formula & symmetry & method & formation energy [eV/atom] \\
\hline
Ca4Ta2O9 & P3, no. 143 & DFT-r2SCAN & -3.29 \\